Relaxed structures from a DFT study of Ni on Ga's site at the Ga core of the 90° Shockley partial in GaAs (F-43m)

They can include metastable forms and reference structures, such as a clean host or a free molecule. Learned potentials proposed many of the starting structures, and made any amorphous part.

The defect in the dipole's cell (As288Ga287Ni, charge +3, net moment 2 μB), relaxed in r2SCAN:
576
Lattice="19.6274 -19.6999 0.0151 21.968 19.6999 -0.0305 0 0 16.0337" pbc="T T T"
Ga 22.743 -15.985 0.009
As 15.683 -13.535 0.012
Ga 18.002 -12.711 0.012
As 10.978 -10.267 0.024
As 17.967 -10.25 0.008
Ga 20.285 -9.431 0.005
As 20.318 -6.971 0.002
As 27.198 -6.967 -0.001
Ga 29.504 -6.183 0.018
Ga 8.63 -6.107 0.02
Ga 22.635 -6.145 -0.001
As 29.563 -3.728 0.011
As 8.582 -3.627 0.025
Ga 3.85 -2.862 0.015
As 3.572 -0.4 0.036
Ga 14.201 0.622 0.022
As 35.454 2.824 0.002
As 7.639 2.926 0.008
As 21.117 2.876 -0.012
Ga 16.595 3.742 -0.008
Ga 23.459 3.718 -0.012
Ga 37.767 3.708 -0.013
As 30.596 6.099 0.03
As 16.675 6.177 0
As 23.573 6.171 -0.006
Ga 32.936 6.943 0
Ga 18.985 6.989 -0.006
Ga 25.909 6.983 0
As 12.135 9.438 -0.007
As 19.015 9.436 0
As 25.952 9.447 -0.003
Ga 14.433 10.225 0.026
Ga 21.319 10.269 -0.008
Ga 28.282 10.267 0.011
As 21.293 12.725 -0.011
As 28.275 12.743 -0.003
Ga 16.697 13.474 -0.011
Ga 23.599 13.551 -0.013
As 23.508 16.01 -0.023
Ga 18.866 16.802 -0.022
Ga 8.169 0.509 0.06
Ga 30.581 3.615 0.083
As 14.41 12.659 0.068
Ga 31.878 -3.006 0.215
As 32.438 -0.619 0.725
As 34.736 -0.613 1.738
As 12.239 -3.625 1.912
As 28.777 -0.467 1.944
Ga 24.304 0.435 1.925
Ga 11.052 0.684 1.876
As 17 -16.816 2.008
Ga 19.302 -15.982 2.011
As 19.176 -13.531 2.011
As 26.039 -13.48 1.995
Ga 14.471 -12.754 2.017
Ga 21.476 -12.707 2.009
As 14.464 -10.27 2.011
As 21.437 -10.253 2.006
As 28.3 -10.223 1.992
Ga 30.611 -9.482 2.003
Ga 9.812 -9.416 2.031
Ga 16.797 -9.442 2.014
Ga 23.736 -9.422 2.004
As 30.606 -7.06 2.008
As 16.835 -6.97 2.015
As 23.763 -6.97 2.002
As 9.827 -6.922 2.023
Ga 19.171 -6.156 2.007
Ga 26.066 -6.156 2
Ga 12.174 -6.11 1.969
As 5.063 -3.658 2.028
As 19.29 -3.692 2.007
As 26.156 -3.702 1.995
Ga 35.115 -3.031 2.006
Ga 14.642 -2.876 1.978
Ga 21.631 -2.856 1.995
Ga 28.464 -2.922 2.01
Ga 7.384 -2.785 2.049
As 15.049 -0.422 2.022
As 21.939 -0.407 1.971
Ga 4.73 0.446 2.043
Ga 17.412 0.431 1.984
Ga 39.316 0.435 1.959
As 4.248 2.879 2.002
As 17.674 2.876 1.993
As 24.616 2.879 1.982
As 10.877 3.073 1.973
Ga 34.159 3.566 2.007
Ga 20 3.709 1.99
Ga 26.997 3.672 1.994
Ga 6.48 3.788 1.985
Ga 13.188 3.808 2.026
As 27.078 6.14 1.998
As 34.101 6.066 1.995
As 13.248 6.23 2.002
As 20.111 6.16 1.997
Ga 29.429 6.934 2.039
Ga 15.558 6.99 2.011
Ga 22.428 6.995 1.997
Ga 8.683 7.055 1.958
As 15.576 9.424 2.024
As 29.457 9.422 2.015
As 22.471 9.453 1.998
Ga 17.87 10.247 2.006
Ga 24.79 10.277 1.999
As 17.84 12.694 2.004
As 24.777 12.741 1.994
Ga 20.128 13.53 1.994
Ga 27.097 13.574 2.001
As 20.028 15.985 1.98
Ga 22.311 16.822 1.976
As 22.024 19.282 1.963
Ga 32.894 -6.289 2.115
As 31.705 2.772 2.136
As 32.86 -3.861 2.24
As 7.159 -0.312 2.155
Ga 31.027 0.4 2.449
As 11.764 -0.435 3.873
As 38.112 -0.425 3.905
Ga 27.628 0.41 3.899
Ga 35.717 0.417 3.874
As 20.45 -16.822 4.017
Ga 22.731 -15.983 4.022
As 15.68 -13.544 4.016
As 22.618 -13.535 4.016
Ga 18.001 -12.719 4.014
Ga 24.898 -12.697 4.014
As 10.979 -10.278 4.029
As 17.969 -10.258 4.014
As 24.86 -10.256 4.01
Ga 13.304 -9.417 4.014
Ga 20.286 -9.437 4.011
Ga 27.149 -9.449 4.001
As 20.32 -6.977 4.009
As 27.153 -7.021 4.005
As 13.326 -6.928 4.001
Ga 29.465 -6.317 4.01
Ga 15.675 -6.129 4.018
Ga 22.634 -6.147 4.005
Ga 8.667 -6.044 4.032
As 29.457 -3.906 3.998
As 36.252 -3.759 4.028
As 15.768 -3.652 4.024
As 22.745 -3.69 4
As 8.681 -3.529 4.036
Ga 3.811 -2.872 4.015
Ga 11.138 -2.852 3.959
Ga 18.147 -2.86 4.008
Ga 25.062 -2.866 3.995
As 3.517 -0.411 3.999
As 18.447 -0.408 4.028
As 25.319 -0.413 3.969
Ga 1.175 0.429 3.986
Ga 20.822 0.43 3.993
As 28.135 2.831 4.021
As 14.28 2.903 3.994
As 21.121 2.876 3.993
As 35.427 2.856 3.993
As 7.547 3.019 4.015
Ga 16.586 3.716 4.004
Ga 23.466 3.709 3.988
Ga 37.766 3.698 3.976
Ga 9.783 3.913 4.013
As 16.673 6.159 4.012
As 23.58 6.168 3.996
As 9.821 6.315 3.971
Ga 32.937 6.928 4.009
Ga 12.127 7.048 4.004
Ga 18.98 6.978 4.003
Ga 25.916 6.985 3.999
As 19.012 9.426 4.005
As 12.129 9.468 4.008
As 25.963 9.455 3.999
Ga 14.441 10.213 4.037
Ga 21.313 10.261 4.002
Ga 28.295 10.285 4.01
As 21.284 12.715 3.998
As 28.303 12.771 4.001
Ga 16.698 13.492 4.016
Ga 23.587 13.539 3.994
As 23.481 15.995 3.984
Ga 18.87 16.823 3.977
Ga 14.041 0.465 4.057
Ga 30.565 3.607 4.131
As 30.589 6.092 4.072
As 14.429 12.638 4.077
Ga 31.669 -3.034 4.242
Ga 8.079 0.64 4.293
As 31.148 -0.631 4.77
Ga 10.279 0.667 5.415
As 28.84 -0.615 5.757
As 34.795 -0.476 5.922
Ga 39.279 0.423 5.924
As 10.92 2.98 5.929
As 16.971 -16.825 6.016
Ga 19.28 -15.994 6.02
As 19.163 -13.54 6.022
As 26.033 -13.478 6.034
Ga 14.51 -12.712 6.024
Ga 21.465 -12.715 6.022
As 21.429 -10.261 6.018
As 14.484 -10.243 6.017
As 28.298 -10.212 6.012
Ga 30.607 -9.459 6.029
Ga 9.812 -9.422 6.032
Ga 16.812 -9.429 6.017
Ga 23.727 -9.432 6.014
As 16.846 -6.963 6.012
As 23.751 -6.984 6.012
As 30.606 -7.034 6.036
As 9.825 -6.928 6.032
Ga 19.179 -6.15 6.012
Ga 26.054 -6.187 6.012
Ga 12.169 -6.099 6.024
As 5.008 -3.706 6.016
As 19.295 -3.69 6.007
As 26.119 -3.743 6.008
As 12.225 -3.607 6.032
Ga 28.422 -3.018 5.984
Ga 21.633 -2.857 6.005
Ga 35.091 -2.939 6.016
Ga 7.309 -2.834 6.021
As 21.922 -0.407 6.005
Ga 24.262 0.445 5.989
As 4.224 2.886 6.022
As 17.678 2.871 6.009
As 24.592 2.886 6.003
Ga 20.004 3.702 6.002
Ga 26.959 3.698 5.997
Ga 34.241 3.683 6.037
Ga 6.467 3.788 6.031
Ga 13.197 3.779 5.979
As 34.156 6.144 6.011
As 13.249 6.208 5.994
As 20.112 6.156 6.006
As 27.063 6.157 6.011
Ga 15.553 6.987 6.017
Ga 22.428 6.984 6.002
Ga 29.412 6.96 6.048
Ga 8.68 7.064 5.989
As 15.576 9.421 6.038
As 22.466 9.44 6.004
As 29.45 9.438 6.023
Ga 17.873 10.235 6.01
Ga 24.783 10.256 6.004
As 17.848 12.678 6.008
As 24.756 12.716 5.998
Ga 20.128 13.537 6
Ga 27.071 13.536 5.999
As 20.024 15.994 5.987
Ga 22.307 16.829 5.987
As 22.016 19.29 5.956
Ga 32.904 -6.276 6.091
Ga 14.624 -2.82 6.052
As 6.792 -0.411 6.089
Ga 4.499 0.432 6.06
Ga 17.323 0.433 6.055
As 31.909 2.823 6.149
As 32.875 -3.844 6.17
As 14.924 -0.358 6.163
Ga 32.561 0.444 6.454
As 10.248 -0.399 7.669
Ga 10.834 -2.816 7.942
As 25.479 -0.411 7.927
Ga 27.882 0.424 7.891
Ga 35.952 0.39 7.881
Ga 9.843 3.837 7.93
As 20.436 -16.823 8.031
Ga 22.717 -15.982 8.034
As 15.683 -13.537 8.031
As 22.62 -13.529 8.03
Ga 18.002 -12.713 8.029
Ga 24.895 -12.663 8.028
As 10.978 -10.27 8.039
As 17.969 -10.253 8.024
As 24.875 -10.222 8.023
Ga 13.308 -9.431 8.027
Ga 20.286 -9.432 8.022
Ga 27.172 -9.406 8.018
As 20.32 -6.972 8.018
As 27.197 -6.965 8.02
As 13.345 -6.95 8.015
Ga 15.692 -6.151 8.021
Ga 29.505 -6.184 8.034
Ga 8.599 -6.14 8.033
Ga 22.636 -6.145 8.017
As 36.243 -3.785 8.004
As 8.517 -3.672 8.03
As 15.805 -3.685 8.02
As 22.752 -3.684 8.01
As 29.565 -3.729 8.027
Ga 3.819 -2.872 8.031
Ga 18.166 -2.872 8.018
Ga 25.073 -2.853 8.006
As 18.461 -0.421 8.03
As 38.258 -0.431 7.967
Ga 1.129 0.422 8.038
Ga 20.805 0.43 8.006
As 35.454 2.823 8.02
As 7.624 2.901 7.996
As 21.113 2.874 8.012
As 28.171 2.86 7.978
As 14.3 3.025 8.01
Ga 23.455 3.714 8.008
Ga 37.766 3.706 8.007
Ga 16.619 3.753 8.009
As 30.595 6.098 8.046
As 16.69 6.188 8.019
As 23.568 6.166 8.013
As 9.828 6.255 7.972
Ga 32.936 6.941 8.016
Ga 12.127 7.022 7.996
Ga 18.993 6.996 8.011
Ga 25.903 6.975 8.017
As 12.132 9.443 8.005
As 19.018 9.441 8.017
As 25.943 9.436 8.014
Ga 14.432 10.228 8.042
Ga 28.271 10.249 8.027
Ga 21.319 10.267 8.009
As 21.286 12.722 8.006
As 28.25 12.718 8.011
Ga 16.698 13.476 8.006
Ga 23.589 13.542 8.004
As 23.485 15.999 7.994
Ga 18.868 16.804 7.997
As 3.482 -0.417 8.094
Ga 7.919 0.438 8.068
Ga 30.582 3.614 8.099
As 14.41 12.662 8.084
Ga 31.88 -3.006 8.231
Ga 13.88 0.64 8.196
As 32.442 -0.619 8.74
Ga 11.451 0.677 9.459
As 34.739 -0.613 9.756
As 12.201 -3.563 9.924
Ga 24.312 0.435 9.94
As 10.95 3.023 9.924
As 16.995 -16.817 10.032
Ga 19.295 -15.982 10.038
As 19.173 -13.531 10.033
As 26.045 -13.498 10.015
Ga 14.47 -12.756 10.036
Ga 21.472 -12.706 10.031
As 14.465 -10.273 10.032
As 21.436 -10.252 10.026
As 28.301 -10.233 10.013
Ga 30.61 -9.483 10.02
Ga 9.813 -9.418 10.045
Ga 16.799 -9.447 10.03
Ga 23.735 -9.42 10.027
As 30.606 -7.061 10.025
As 16.839 -6.977 10.029
As 23.764 -6.969 10.021
As 9.824 -6.925 10.031
Ga 19.174 -6.16 10.024
Ga 26.067 -6.155 10.019
Ga 12.161 -6.068 9.988
As 5.035 -3.678 10.039
As 19.296 -3.697 10.022
As 26.158 -3.701 10.012
Ga 35.115 -3.032 10.025
Ga 21.634 -2.858 10.012
Ga 28.466 -2.923 10.026
Ga 14.623 -2.841 9.996
As 28.78 -0.468 9.959
As 21.952 -0.409 9.985
Ga 17.365 0.432 10.034
Ga 39.306 0.433 9.996
As 4.248 2.879 10.018
As 17.667 2.873 10.021
As 24.617 2.879 10.001
Ga 34.159 3.566 10.025
Ga 19.992 3.705 10.016
Ga 26.998 3.672 10.011
Ga 6.494 3.764 9.975
Ga 13.201 3.875 10
As 27.077 6.139 10.015
As 34.1 6.065 10.013
As 20.108 6.157 10.017
As 13.262 6.279 10.018
Ga 8.691 7.041 9.977
Ga 15.571 7.011 10.024
Ga 22.424 6.991 10.016
As 15.583 9.44 10.041
As 22.466 9.448 10.016
As 29.457 9.42 10.031
Ga 17.876 10.255 10.023
Ga 24.784 10.269 10.016
As 17.842 12.7 10.023
As 24.765 12.731 10.011
Ga 20.129 13.532 10.013
Ga 27.083 13.556 10.016
As 20.026 15.985 10.002
Ga 22.308 16.821 10.001
As 22.009 19.28 10.016
Ga 32.894 -6.289 10.132
Ga 7.353 -2.826 10.068
As 14.999 -0.398 10.101
Ga 4.664 0.44 10.082
Ga 29.429 6.933 10.057
As 7.074 -0.361 10.192
As 31.705 2.772 10.153
As 32.86 -3.86 10.257
Ga 31.03 0.399 10.464
As 11.375 -0.261 11.762
As 38.1 -0.427 11.933
Ga 27.633 0.41 11.915
Ga 35.709 0.416 11.896
As 20.461 -16.82 12.039
Ga 22.744 -15.982 12.039
As 15.678 -13.546 12.035
As 22.623 -13.535 12.035
Ga 17.998 -12.719 12.034
Ga 24.906 -12.706 12.029
As 10.977 -10.276 12.045
As 17.969 -10.26 12.031
As 24.864 -10.262 12.027
Ga 27.153 -9.453 12.018
Ga 13.299 -9.408 12.026
Ga 20.286 -9.438 12.029
As 20.322 -6.98 12.025
As 27.154 -7.024 12.022
As 13.321 -6.914 12.009
Ga 29.465 -6.319 12.028
Ga 8.664 -6.065 12.04
Ga 15.677 -6.137 12.025
Ga 22.634 -6.147 12.023
As 29.457 -3.907 12.016
As 36.251 -3.76 12.048
As 15.768 -3.667 12.021
As 22.749 -3.691 12.016
As 8.676 -3.563 12.035
Ga 3.823 -2.877 12.042
Ga 18.147 -2.87 12.02
Ga 25.065 -2.864 12.012
Ga 11.082 -2.747 11.963
As 18.48 -0.42 12.027
As 25.327 -0.413 11.985
Ga 1.186 0.431 12.031
Ga 20.845 0.43 12.006
As 28.137 2.831 12.038
As 14.23 2.91 11.992
As 21.122 2.877 12.014
As 35.423 2.856 12.013
As 7.623 3.007 11.994
Ga 16.55 3.706 12.018
Ga 23.466 3.709 12.007
Ga 37.762 3.697 11.997
Ga 9.877 3.852 11.988
As 16.662 6.153 12.027
As 23.579 6.168 12.015
As 9.846 6.272 11.974
Ga 32.937 6.93 12.026
Ga 18.971 6.974 12.02
Ga 25.915 6.984 12.017
Ga 12.129 7.058 12.023
As 19.01 9.423 12.022
As 12.129 9.474 12.028
As 25.961 9.453 12.017
Ga 21.312 10.26 12.021
Ga 28.293 10.281 12.027
As 21.285 12.715 12.017
As 28.299 12.765 12.016
Ga 16.698 13.492 12.035
Ga 23.589 13.539 12.015
As 23.489 15.996 12.006
Ga 18.868 16.822 11.998
As 3.538 -0.416 12.065
Ga 13.792 0.487 12.056
Ga 30.565 3.608 12.149
As 30.59 6.093 12.09
Ga 14.442 10.214 12.054
As 14.429 12.638 12.096
Ga 8.227 0.645 12.159
Ga 31.668 -3.034 12.26
As 31.147 -0.631 12.787
Ni 10.272 0.579 13.591
As 28.84 -0.615 13.774
As 34.787 -0.477 13.941
Ga 39.277 0.425 13.946
As 10.853 2.843 13.945
As 16.976 -16.823 14.034
Ga 19.286 -15.992 14.038
As 19.164 -13.538 14.04
As 26.057 -13.495 14.039
Ga 14.508 -12.711 14.039
Ga 21.467 -12.715 14.039
As 21.429 -10.261 14.035
As 14.482 -10.242 14.027
As 28.306 -10.227 14.023
Ga 16.812 -9.431 14.032
Ga 23.728 -9.433 14.028
As 16.847 -6.968 14.024
As 23.751 -6.984 14.028
As 9.828 -6.922 14.046
Ga 19.18 -6.155 14.027
Ga 26.054 -6.187 14.027
Ga 12.163 -6.073 14.024
As 5.053 -3.678 14.039
As 19.3 -3.696 14.018
As 26.119 -3.743 14.025
As 12.202 -3.572 14.02
Ga 28.422 -3.018 14.001
Ga 14.611 -2.866 14.044
Ga 21.638 -2.859 14.019
Ga 35.088 -2.939 14.034
Ga 7.381 -2.841 14.035
As 14.945 -0.405 14.021
As 21.94 -0.41 14.017
Ga 17.354 0.433 14.02
Ga 24.274 0.446 14.005
As 4.271 2.889 14.026
As 17.66 2.873 14.02
As 24.598 2.888 14.019
Ga 13.102 3.74 13.968
Ga 19.995 3.704 14.018
Ga 26.963 3.7 14.015
Ga 6.524 3.766 14.032
As 34.154 6.146 14.029
As 13.226 6.18 14.013
As 20.109 6.157 14.022
As 27.066 6.16 14.028
Ga 8.703 7.045 13.989
Ga 15.533 6.968 14.03
Ga 22.429 6.987 14.019
As 22.471 9.445 14.022
As 29.452 9.442 14.04
Ga 17.867 10.227 14.027
Ga 24.79 10.267 14.022
As 17.847 12.672 14.026
As 24.772 12.73 14.017
Ga 20.127 13.534 14.018
Ga 27.093 13.555 14.019
As 20.027 15.992 14.006
Ga 22.313 16.827 14.007
As 22.015 19.287 13.983
Ga 30.609 -9.46 14.051
Ga 9.814 -9.417 14.051
As 30.605 -7.035 14.056
Ga 32.903 -6.277 14.109
As 7.071 -0.377 14.094
Ga 4.663 0.45 14.054
Ga 34.239 3.684 14.055
Ga 29.414 6.964 14.066
As 15.568 9.407 14.055
As 32.872 -3.846 14.188
As 31.908 2.824 14.167
Ga 32.556 0.444 14.473
As 10.722 -0.285 15.773
As 25.479 -0.412 15.947
Ga 27.882 0.424 15.909
Ga 35.946 0.391 15.896
Ga 9.855 3.846 15.92
As 20.458 -16.821 16.038
As 22.63 -13.531 16.039
Ga 24.905 -12.668 16.03
As 24.878 -10.225 16.032
Ga 13.309 -9.431 16.034
Ga 27.175 -9.409 16.025
As 13.344 -6.951 16.011
Ga 15.692 -6.158 16.032
As 36.241 -3.787 16.02
As 15.809 -3.692 16.021
As 22.751 -3.684 16.028
Ga 18.172 -2.875 16.025
Ga 25.072 -2.853 16.023
Ga 10.915 -2.769 16.002
As 18.478 -0.424 16.01
As 38.249 -0.434 15.98
Ga 1.185 0.428 16.028
Ga 20.819 0.431 16.008
As 28.172 2.86 15.996
As 14.243 3.016 16.012
As 9.836 6.261 15.994
Ga 12.131 7.017 16.016
